Simulation summary

Within GGA-PBEsol, Al-site Ir in CsCl-type FeAl (on 1 of 16 sublattice sites) is found to have an electronic DOS in a window of about ±0.4 eV centered on the Fermi energy of 1.129 states/eV per atom, a spin polarisation near the Fermi level of -47.16 %, a total magnetization of the cell of 10.41 μ_B and a maximum spin magnetic moment on a single atom of 0.707 μ_B.